Calculated properties

According to CHGNet 0.3.0+D3(BJ) (machine-learned potential), Cd4Te3S (P-43m) has a G_VRH of 1.44 GPa, a Hill-averaged Young's modulus of 4.27 GPa, an alloy formation enthalpy from the F-43m parent compounds CdTe and CdS of 11.28 meV/atom, a Voigt-Reuss-Hill Poisson ratio ν_VRH of 0.486, a polycrystalline longitudinal sound velocity of 3.098 km s⁻¹ and an aggregate shear-wave velocity VS of 0.507 km s⁻¹. According to MACE-MPA-0+D3(BJ) (machine-learned potential), In3Al3Sb2P2As2 (Cm) has a G_VRH of 26.46 GPa, a Hill-averaged Young's modulus of 70.11 GPa, a highest zone-center phonon frequency of the computed cell of 424.9 cm⁻¹, an alloy formation enthalpy from the Cm parent compounds In3Al3P4As2 and In3Al3Sb4As2 of -2.557 meV/atom, a Voigt-Reuss-Hill Poisson ratio ν_VRH of 0.325 and an empirically estimated Vickers hardness of 3.995 GPa. According to MACE-MPA-0+D3(BJ) (machine-learned potential), Ga2TeSe (P-6m2) has a G_VRH of 19.01 GPa, a Hill-averaged Young's modulus of 47.23 GPa, a single-crystal elastic constant C11 of 72.29 GPa, a single-crystal elastic constant C12 of 23.09 GPa, a single-crystal elastic constant C13 of 12.99 GPa and a single-crystal elastic constant C33 of 43.61 GPa. At the PET-OMat-S (machine-learned potential) level, Co2AlFe (P4/mmm) shows a G_VRH of 98.98 GPa, a Hill-averaged Young's modulus of 251.4 GPa and an alloy formation enthalpy from the Pm-3m parent compounds CoFe and CoAl of 7.745 meV/atom. According to PET-OMat-S (machine-learned potential), Sc4Au4SnGe3 (P-43m) has a G_VRH of 35.87 GPa, a Hill-averaged Young's modulus of 95.10 GPa, a highest zone-center phonon frequency of the computed cell of 237.2 cm⁻¹, an alloy formation enthalpy from the F-43m parent compounds ScAuSn and ScAuGe of 9.392 meV/atom, a Voigt-Reuss-Hill Poisson ratio ν_VRH of 0.325 and a polycrystalline longitudinal sound velocity of 4.043 km s⁻¹. At the MEAM (force field) level, TiNi3Al2 (P-3m1) shows a G_VRH of 51.94 GPa, a Hill-averaged Young's modulus of 141.0 GPa, a single-crystal elastic constant C11 of 274.5 GPa, a single-crystal elastic constant C12 of 125.4 GPa, a single-crystal elastic constant C13 of 90.35 GPa and a single-crystal elastic constant C33 of 315.6 GPa. According to SevenNet-l3i5 (machine-learned potential), Co2PtPdSi2 (P-4m2) has a G_VRH of 55.89 GPa, a Hill-averaged Young's modulus of 152.1 GPa, a single-crystal elastic constant C11 of 268.4 GPa, a single-crystal elastic constant C12 of 162.7 GPa, a single-crystal elastic constant C13 of 128.9 GPa and a single-crystal elastic constant C33 of 266.4 GPa. At the MACE-MPA-0 (machine-learned potential) level, Ba2TiRuO6 (P4/mmm) shows a G_VRH of 79.52 GPa, a Hill-averaged Young's modulus of 205.1 GPa, a single-crystal elastic constant C11 of 249.5 GPa, a single-crystal elastic constant C12 of 121.4 GPa, a single-crystal elastic constant C13 of 120.0 GPa and a single-crystal elastic constant C33 of 241.8 GPa. At the PET-OMat-S (machine-learned potential) level, Mg3Hg3Se5S (Cm) shows a G_VRH of 15.05 GPa, a Hill-averaged Young's modulus of 40.53 GPa, a highest zone-center phonon frequency of the computed cell of 302.4 cm⁻¹ and an alloy formation enthalpy from the R3m parent compounds MgHgS2 and MgHgSe2 of 8.240 meV/atom. At the PBEsol level, Te4Se5 (P1) shows a G_VRH of 19.43 GPa and a Hill-averaged Young's modulus of 48.53 GPa. According to PBE+D3(BJ), BiAsF10 (P4/m) has a G_VRH of 13.98 GPa, a Hill-averaged Young's modulus of 34.02 GPa, a highest zone-center phonon frequency of the computed cell of 741.9 cm⁻¹ and a Voigt-Reuss-Hill Poisson ratio ν_VRH of 0.217. According to PET-MAD-S 1.6 (machine-learned potential), InGaNSb (R3m) has a G_VRH of 26.21 GPa, a Hill-averaged Young's modulus of 69.84 GPa, a single-crystal elastic constant C11 of 108.5 GPa, a single-crystal elastic constant C12 of 46.26 GPa, a single-crystal elastic constant C13 of 45.27 GPa and a single-crystal elastic constant C33 of 137.0 GPa.